First-principles data

LuSr2PO6 (Fm-3m, cubic), started as Fm-3m
functional: DFT (r2SCAN)
frequency of the lowest Γ-point optical mode (negative values denote imaginary frequencies): 81.31 cm⁻¹
average high-frequency dielectric constant: 3.817
static refractive index n(0) averaged over directions: 1.954
n_e − n_o: 0.000

Mo2VNb (P4/mmm, tetragonal)
functional: hybrid DFT (HSE06)
frequency of the lowest Γ-point optical mode (negative values denote imaginary frequencies): 199.2 cm⁻¹